According to r2SCAN meta-GGA, the neutral O_i defect in AsHfMo (space group P31m, trigonal) (supercell size: 27 atoms) has a maximum change in position of a host atom of 0.173 Å. At the MACE-MPA-0+D3(BJ) (machine-learned potential) level, the Hg_Ag defect in AgNO3 (silver(I) nitrate) (space group R-3c, rhombohedral) (1 of 6 replaced) shows a substitution energy of 0.4 eV. At the HSE06 hybrid DFT level, the neutral V_Fe defect in CaClFeO2 (space group C2/m, monoclinic) (supercell size: 30 atoms) (remark: not the ground state) shows a calculated widest DOS gap near the Fermi level E_F of 0.792 eV, a calculated E_gap (HOMO-LUMO) of 0.792 eV, a total magnetic moment per cell of 22 μB and a highest spin magnetic moment among all atomic sites of 3.942 μB. According to MACE-MPA-0 (machine-learned potential), SrMoF6 (space group R-3) has a second-order elastic constant C44 of 38.36 GPa and a Poisson's ratio (Voigt–Reuss–Hill average) of 0.316. At the HSE06 hybrid DFT level, ZrOsFeSn (space group P-43m) shows a density of 11.93 g/cm³, a nearest-neighbor distance averaged over all atoms of 2.716 Å, a unit cell dimension a of 6.333 Å and an Os–neighbour distance averaged over the 8 closest atoms of 2.767 Å. According to HISS, the (100) facet of UO3 (uranium(VI) oxide) (space group P212121, orthorhombic) (13.0 Å thin film) (remark: doubtful: it includes the strain energy of another functional's geometry) has a γ_surf of 0.6 J/m^2. According to PBEsol+DMFT, Cd2HfTiO6 (space group R3) has a long-time d-shell moment in the paramagnet (maximum over sites) of 0.000 μB and a highest instantaneous on-site magnetic moment of the d electrons of 1.165 μB. According to DFT-LDA, the (001) surface of YZr4N4 (space group I4/m) (9.1 Å film) (remark: doubtful: it includes the strain energy of another functional's geometry) has a γ_surf of 1.8 J/m^2.